Calculated properties

Q: What does r2SCAN+rVV10 give for ordered TlI₀.₇₅Br₀.₂₅ (P2/c, monoclinic)?
A: The field gradient Vzz (Br) is 0.78 ×10²¹ V/m², the field gradient's asymmetry (Br) is 0.35, the quadrupole coupling size (Br) is 5.85 MHz and the highest NQR line (Br) is 2.98 MHz.

Q: What does DFT-r2SCAN give for ordered ZrGe₀.₂₅Si₀.₇₅ (Pm, monoclinic)?
A: The field gradient Vzz (Ge) is -5.61 ×10²¹ V/m², the field gradient's asymmetry (Ge) is 0.23, the quadrupole coupling size (Ge) is 26.6 MHz and the highest NQR line (Ge) is 4.41 MHz.